ScHfCu2 in Pm was studied in r²SCAN (remark: doubtful: it includes the strain energy of another functional's geometry), where its formation energy equals -0.2 eV/atom.

Within PBEsol, KNaTaNbO6 in Pmmm is found to have a formation energy of -2.8 eV/atom.

ZrTiN2 in P4/mmm was studied in PBEsol, where its formation energy equals -1.9 eV/atom.

Within PBEsol, B2Al3P2As3 in Imm2 is found to have a formation energy of -0.1 eV/atom.

Within PBE, lacunar spinel Mo4GaS8 in F-43m (remark: doubtful: it includes the strain energy of another functional's geometry) is found to have a formation energy of -0.8 eV/atom.

Within PBEsol, Si4Ge3Sn in P3m1 is found to have a formation energy of 0.1 eV/atom.

Within MACE-MPA-0+D3(BJ) (machine-learned potential), Ga6Se5S in Cm is found to have a formation energy of -0.6 eV/atom.

Pb2SSe in R3m was studied in SCAN (remark: doubtful: it includes the strain energy of another functional's geometry), where its formation energy equals -0.3 eV/atom.

Within LDA, In5GaP6 in P3m1 is found to have a formation energy of -0.2 eV/atom.

ZnAl2SiO6 in I4/m was studied in LDA, where its formation energy equals -2.3 eV/atom.

Within rev-vdW-DF2, SnWSe4 in P2/m is found to have a formation energy of -0.3 eV/atom.

Ga4P2AsSb in P-42m was studied in MACE-MPA-0+D3(BJ) (machine-learned potential), where its formation energy equals -0.3 eV/atom.